1. SiMe2Cl2 adsorbed on hydroxylated monoclinic HfO2(-111), with 2.3 terminal OH and 2.3 bridging OH per nm², coverage 0.76 × 10¹⁴ cm⁻², molecular state: rev-vdW-DF2//r2SCAN+rVV10 (remark: not checked against measurements; partly dissociated, with a bond stretched by over 18%; at best metastable, as a reacted form is lower in r2SCAN+rVV10) binding energy to the surface (negative if bound) -0.92 eV
2. polar dissociation of an isolated Zr(CF3)Cl3 molecule to ZrCl3⁺ and CF3⁻ by electron impact: ωB97M-V//ωB97X-D3(BJ) (remark: not checked against measurements) Eth (thermochemical, 0 K) 8.88 eV
3. reaction CH3C(O)2CHC(CH2)O* + O* → CH3C(O)2CC(CH2)O* + OH* on the Rh(211) surface: rev-vdW-DF2 (remark: this method missed its lab check) activation barrier from reactants adsorbed at infinite separation 1.64 eV
4. YNi2B2C (yttrium nickel borocarbide) (I4/mmm, No. 139), r2SCAN lattice parameters and atomic positions: r2SCAN + Boltzmann transport with a constant relaxation time (remark: this method missed its lab check on Hall coefficients for a constant mean free path) normal Hall coefficient at 295 K (low field along a, negative for n-type conduction) -1.44 ×10⁻¹⁰ m³/C, normal Hall coefficient at 295 K in a weak magnetic field parallel to c (negative for n-type conduction) -1.70 ×10⁻¹⁰ m³/C, ordinary RH at 295 K (low-field limit, directional average, negative if electron-like) -1.53 ×10⁻¹⁰ m³/C
5. SiMe3(NMe2) adsorbed on bare α-Al2O3(0001), coverage 0.73 per nm², intact: RPBE-D3//r2SCAN+rVV10 (remark: not checked against measurements) binding energy to the surface (negative if bound) -2.26 eV
6. clean (110)-oriented NiAl surface, Si atom (bonded to 2 H, and to 2 Ni of the surface) of intact adsorbed SiH2I2, surface coverage 1.08 nm⁻²: r2SCAN+rVV10 (remark: partly dissociated, with a bond stretched by over 18%) Si–H bond length 1.49 angstrom, Si–Ni bond length to the surface 2.29 angstrom, height along the surface normal, measured from the adsorbate-free slab's topmost heavy atom 1.9 angstrom
7. the reaction Si3H8* → SiH3SiH2SiH2* + H* on Si-terminated IrSi(011) (axes b < a < c): optB88-vdW//rev-vdW-DF2 (remark: the same calculation in rev-vdW-DF2 missed its lab check; it probably has a faster way to split; no saddle was found on the path) barrier along the proposed path, relative to the adsorbed reactant 0.03 eV, Ea,app along the proposed path (gas-phase reactant as reference) -0.60 eV
8. gaseous HfI(NMe2)2⁺, singlet, cation of: bis(dimethylamido)iodohafnium: ωB97X-D3(BJ) vibrational zero-point energy 4.514 eV